formula & space group & functional & calculated bandgap energy [eV] \\
\hline
BeGeBi₂ & No. 156 & HSE06 & 0.0 \\